DFT results

Compound & Case & Method & Remark & k$_B$ T² d ln k/dT for the reaction from the adsorbed state at 250 °C [eV] & log10 of the forward prefactor in s⁻¹ at 250 °C, with the adsorbed state as the initial state & lg(k/s⁻¹) for the reaction starting from the adsorbed state, 250 °C & lg(k$_{rev}$/s⁻¹), T = 250 °C & Arrhenius desorption energy E$_{des}$ of the gaseous product, T = 250 °C [eV] & lg(A/s⁻¹), desorption of the gaseous product, T = 250 °C \\
\hline
a-HfO$_2$ (6.7 OH/nm²) & reaction O-H* + InCp → O-In* + CpH (InCp = (cyclopentadienyl)indium) at a full inhibitor layer of (dimethylamino)trimethylsilane (bound by SiMe3(NMe2) + H* → SiC3H9* + C2H7N; 2.5 per nm²), 1.19 nm² cell, gas at 10 Pa & transition-state theory on r2SCAN+rVV10 & not checked against measurements; one patch of a glass that a learned potential made; with estimated vibrations & 1.10 & 12.5 & 2.0 & 4.7 & 0.40 & 16.0 \\